With RPBE, we obtain for a Mg2Cu2GaAl(010) slab (Cmcm, No. 63) (remark: on (010), nearest to Cu) a DFT-RPBE H2 dissociation barrier starting from the gas-phase molecule of 1.00 eV, a DFT-RPBE transition state energy for dissociative chemisorption of H2 of 1.00 eV and a DFT-RPBE energy of side-by-side H2 dissociation products of 0.21 eV. With RPBE, we obtain for an AcMg2Pd2(112) slab (I4/mmm, No. 139) a DFT-RPBE H2 dissociation barrier starting from the gas-phase molecule of 0.56 eV, a DFT-RPBE transition state energy for dissociative chemisorption of H2 of 0.56 eV and a DFT-RPBE energy of side-by-side H2 dissociation products of -0.12 eV.